Simulation summary

ZrRuS (space group F-43m) by AM05 → formation energy -0.60 eV atom⁻¹